[SevenNet-l3i5 (machine-learned potential)] Bi4Ni3 (space group #12): mean atomic volume = 21 Å³ per atom
[PBE+D3(BJ)] MoSSe (space group #8), neutral vacancy on the Se sublattice (site 2 of 3), 27-atom cell: average nearest-neighbor outward relaxation at the defect site = -0.024 Å, largest displacement of a host atom = 0.089 Å
[MACE-MPA-0+D3(BJ) (machine-learned potential)] Al4GaP5 (space group #44): mean atomic volume = 20 Å³ per atom
[r²SCAN] B2 PdCu (space group Pm-3m), (110) surface, 6.4 Å film (remark: doubtful): D(E) averaged from about 0.2 eV below to about 0.2 eV above E_F = 0.714 states/eV per atom
[r²SCAN] C2SiZr (space group #160), neutral O at an interstitial site, 64-atom cell: calculated width of the largest electronic gap close to E_F = 1.191 eV, calculated E_LUMO − E_HOMO = 1.191 eV
[SCAN] Mo3W3CoIr (space group R3): D(E) averaged from about 0.4 eV below to about 0.4 eV above E_F = 0.945 states/eV per atom, spin polarization near the Fermi level = -6.06 %, largest atomic spin magnetic moment = 1.771 μ_B
[GGA-PBE] LuN2Y(110) slab (space group #123), 9.5 Å film: electron affinity (EA) = 2.9 eV
[optB88-vdW] O3SrZr(100) slab (space group #62), 8.7 Å film (remark: doubtful: it includes the strain energy of another functional's geometry): γ_surf = 1.5 J/m2
[HSEsol] W3MoSe8 (space group Imm2), In substituting for W (site 2 of 2), 1 in 6: calculated E_LUMO − E_HOMO = 0.147 eV, largest atomic spin magnetic moment = 0.430 μ_B
[GGA-PBE] As2Ga3In3PSb3 (space group #6): calculated bandgap energy = 0.0 eV
[optB88-vdW] stannite CdCu2GeSe4, neutral Ge on the Cd site, 32-atom cell: calculated E_LUMO − E_HOMO = 0.000 eV
[r²SCAN] GeSb2SnTe5 (space group #8), neutral vacancy on the Sn sublattice, 36-atom cell: average nearest-neighbor outward relaxation at the defect site = 0.012 Å, largest displacement of a host atom = 0.444 Å
[HSE06@PBE] ZrGeTe4 (space group Cmc21), (110) surface, 11.5 Å film: calculated direct band gap = 1.016 eV
[r²SCAN] calcite-type CFeO3, neutral vacancy on the C sublattice, 30-atom cell: M_tot per cell = 28 μ_B, largest atomic spin magnetic moment = 3.566 μ_B
[r²SCAN] Os (space group P63/mmc): calculated bandgap energy = 0.0 eV; vs observed: band gap = 0 eV (a metal, no gap)
[LDA] SSeW (space group #164), sheet, 4 layers: electron effective mass m* = 0.54 m_e